| Compound | Space group | System | Theory | Remark | Work function [eV] |
|---|---|---|---|---|---|
| Fe2Co2Ni | No. 160 | (11-20) surface, 7.4 Å film | HSE | - | 4.0 |
| Ta2VFe | No. 123 | (110) surface, 4.3 Å film | r²SCAN | doubtful | 4.4 |
| Ta2Mn | I4/mmm | (001) surface, 4.8 Å film | r²SCAN | - | 4.0 |
| Y6GaSn2 | P-62m | (10-10) surface, 7.1 Å film | BEEF-vdW | - | 3.3 |
| Ba2SrCa | No. 160 | (11-20) surface, 4.2 Å film | HSE | - | 2.4 |
| Mn2Ga2Si | - | (0001) film, about 10 Å thick (on the ordered crystal's own axes), with In for the outermost Ga | SOGGA | - | 4.3 |
| Sc5Ru4Ga | No. 123 | (101) surface, 9.4 Å film | HISS | - | 3.6 |
| Ti2Al | No. 62 | (001) surface, 12.6 Å film | GGA-PBEsol | - | 3.7 |
| TiNb3C2N2 | I4/mmm | (100) surface, 4.4 Å film | optB88-vdW | - | 3.1 |
| MgLa2Zn | No. 225 | (110) surface, 13.4 Å film | r²SCAN | - | 3.3 |
| Y3Pt2Ni | - | thin (110)-oriented layer, about 12 Å thick ({110} on the underlying cubic axes), with Ir for the outermost Pt | GGA-PBEsol | - | 3.4 |
| ScHfRhZn | No. 99 | (110) surface, 9.1 Å film | HSE | - | 3.9 |
| CaY3Zr2N6 | C2/m | (100) surface, 7.1 Å film | r²SCAN | - | 2.2 |
| Sc2TiZn6 | No. 191 | (10-10) surface, 19.2 Å film | GGA-PBEsol | - | 4.2 |
| Mn2CoSb | F-43m | (110) surface, 8.3 Å film | vdW-DF-cx | doubtful: the run may have ended in a false, metastable or unconverged electronic or spin state | 4.5 |
| Ba2ScO4 | No. 139 | (001) surface, 13.2 Å film | r²SCAN | - | 4.3 |